When a defect pair of a P substitutional on Si and a P substitutional on Si in disilicon dinitride oxide (Si2N2O) (space group Cmc2_1) (q = +1, S = 1/2, approximately C1 symmetry) is calculated with DD-PBE0 on HSE06 geometries (remark: this charge is never the stable one), the integrated spin density summed over all N sites is 0.29 electrons, the integrated spin density summed over all O sites is 0.19 electrons, the integrated spin density summed over all P sites is 0.49 electrons and the integrated spin density summed over all Si sites is 0.03 electrons.

We ran ωB97M-V//r²SCAN+rVV10 on the reaction Zr(tfac)3* + F* + Htfac(g) → Zr(tfac)4* + HF(g) (tfac = trifluoroacetylacetonate) at a top Zr atom (originally bonded to 6 F) on β-ZrF4(100) (1.54 nm² cell) (remark: not checked against measurements; a state may be metastable; crowded by its periodic images) and found that its reaction energy of the ligand's uptake is 0.70 eV.

We ran r²SCAN on HSE06 geometries on a defect pair of a Zn substitutional on Al and a Ca substitutional on Al in α-aluminium oxide (space group R-3c) (charge -1, spin 1/2, about C1 symmetry, nucleus: O with 2 Al at 1.84 to 1.90 Å, 1 Zn at 2.04 Å and 1 Ca at 2.12 Å, 2.2 Å from the atom with the most spin) and found that its oxygen-17 quadrupole coupling constant (QCC) is -6.41 MHz and its Voronoi spin population of the atom is 0.397 electrons.

When the conversion of adsorbed [CH3][N]1[Si]2[N]([CH3])[C]12[CH3] into adsorbed cyclo[C(CH3)N(CH3)SiN(CH3)] on Co(0001) is calculated with rev-vdW-DF2 (remark: not checked against measurements), the ΔrE for separately adsorbed species is 0.31 eV.

We ran ωB97M-V/SMD//B3LYP-D4 on the fifth transition state in the aqueous cleavage of the Hf-N bond of Hf(NH2)3-NHHf(NH2)3 (a cluster model of a nitrogen-rich nitride of Hf) by HF2⁻ (3 further explicit waters, etchant at 1 mol/L, a path on which the metal first binds the new group; at this point: Hf-N breaks) and found that its WBI(Hf–N_leaving) is 0.13, its central Hf atomic charge (IAO) is 1.56 e and its q_IAO(leaving N) is -0.99 e.

We ran rev-vdW-DF2//r²SCAN+rVV10 on BCl3 adsorbed on bare zinc-blende ZnS(110) (coverage 0.82 per nm², intact) (remark: the same calculation in r2SCAN+rVV10 missed its lab check) and found that its binding energy to the surface (negative if bound) is -0.82 eV.

We ran LAK on r²SCAN geometries on an O atom (bonded to 1 In and 3 Zn; 3.28 Å from the defect) at an O vacancy holding one H (charge -1; as H on metal; the missing O was bonded to 5 Zn; nearest metals Zn at 1.8 Å, Zn at 1.9 Å, Zn at 2.1 Å, Zn at 2.2 Å and Zn at 2.3 Å) in amorphous ternary oxide containing indium and zinc in a mole ratio of 1 to 2 (remark: such values missed their lab check; a learned potential made the glass; it may ionize in a larger cell; metals trap two of the electrons, and in HSE06 such forms are almost never as stable as charge +1) and found that its NQCC C_Q for ¹⁷O is -1.47 MHz.

We ran rev-vdW-DF2 on the reaction CH3OH* → CH3O* + H* on Mo(110) precovered with 10.7 O per nm² (1.12 nm² cell) (remark: this method missed its lab check on clean surfaces' barriers; the layer rearranges into a lower form than its reference; the layer has a lower arrangement that the search missed) and found that its reverse activation barrier from the separately adsorbed products is 1.94 eV.

We ran r²SCAN on HSE06 geometries on a defect pair of a C substitutional on N and a C substitutional on N in wurtzite aluminium nitride (charge -1, spin 1/2, about Cs symmetry, nucleus: Al with 2 N at 1.89 Å and 2 C at 1.94 to 1.97 Å, 1.97 Å from the atom with the most spin) and found that its ²⁷Al quadrupolar coupling constant is -3.98 MHz and its Voronoi spin population of the atom is 0.036 electrons.

We ran ωB97M-V/C-PCM//B3LYP-D4 on the rupture by HF in an aqueous medium of the silicon-silicon bond in the Si(OH)3-Si(SiH3)(GeH3)2 cluster used to model SiGe (3 additional explicit water molecules, 1 M etchant, associative mechanism) (remark: this method missed its lab check) and found that its activation free energy at 25 °C (largest rise from the reactants or any earlier minimum) is 66.8 kJ/mol and its log10 of the pseudo-first-order Eyring rate constant per bond in s⁻¹ at 25 °C and 1 mol/L etchant is 1.1.

We ran rev-vdW-DF2 on Zr(CH3)* → Zr(CH2)* + H* on the Al-terminated D0₂₃ ZrAl3(110) surface (remark: this method missed its lab check; the barrier may be too low, as DFT didn't follow the whole path) and found that its forward barrier Ea,fwd, referenced to the adsorbed reactant is 0.83 eV.

When a defect pair of a Ge substitutional on La and an Al substitutional on La in hexagonal lanthanum(III) oxide (space group P-3m1) (charge -1, C1 but nearly Cs symmetry, local vibrational mode: the 3rd highest of 4, mainly a stretch of O-Al) is calculated with PBEsol at r²SCAN's lattice (remark: its lab check passed, but had no case like this), the harmonic frequency ω is 629 cm^-1.

We ran transition-state theory on r²SCAN+rVV10 on the etch step H(g) → H (on the site's own Ge), with the surface's Ge-Si and Ge-Cl parted, and Si-Cl formed (the first reaction of H• near the Ge-Si back bond of (*Si)GeCl3; once the site has reacted with 2 Cl2) on Si0.5Ge0.5(100)-(2×1) with its dimer atoms each bearing one Cl (initial bond lengths at one Ge site: Ge–Cl 2.17, 2.17, 2.17 Å, Ge–Si 2.52 Å, cell area 1.22 nm²) (remark: this method missed its lab check on barriers; another bond may react more easily; includes the strain of a crowded layer; one random arrangement of the alloy; semilocal DFT tends to lower or remove radicals' barriers; the path was followed in a higher electronic state) and found that its log10 of the rate per empty site in s⁻¹ for gas-phase reactant at 1 Torr crossing the barrier at 25 °C is 1.4, its log10 of the rate per empty site in s⁻¹ for gas-phase reactant at 1 Torr crossing the barrier at 250 °C is 2.9 and its log10 of the rate per empty site in s⁻¹ for gas-phase reactant at 1 Torr crossing the barrier at 600 °C is 3.8.

We ran r2SCAN on a P substitutional on O in wurtzite zinc(II) oxide (net spin moment: 1 μB for charge 0, 0 μB for charge -1) (remark: such energies were too low in their lab check) and found that its vertical absorption energy for exciting an electron from the defect at charge -1 to the conduction band is 0.77 eV and its vertical emission energy for radiative hole capture at charge state -1 is 0.49 eV.

We ran LAK ΔSCF on r²SCAN geometries on a Zn atom (neighbours O at 1.86, 1.94, 2.19 and 2.26 Å; nearest metal Zn at 2.84 Å; 2.59 Å from the defect) at interstitial H (charge +1; as a hydroxyl; nearest metals Zn at 2.5 Å, Ga at 2.5 Å, Zn at 2.5 Å, Zn at 2.6 Å and Zn at 2.7 Å) in amorphous ternary oxide containing gallium and zinc in a mole ratio of 1 to 5 (remark: not checked against measurements; a learned potential made the glass; without the cell's charged background, about 0.2 eV higher per unit of positive charge) and found that its ΔBE(Zn 2p) relative to the Zn mean in the defect-free film is 0.80 eV.

When subsurface phosphorus occupying an interstitial position in Pt(111) (most stable subsurface site within 2.15 Å of the surface, 2.1 P per nm²) is calculated with rev-vdW-DF2, the smallest of the three phosphorus vibration frequencies in the rigid-lattice approximation is 357 cm^-1, the vibrational wavenumber of P in the frozen host (intermediate mode of three) is 358 cm^-1 and the P vibrational frequency (highest of three modes, frozen lattice) is 433 cm^-1.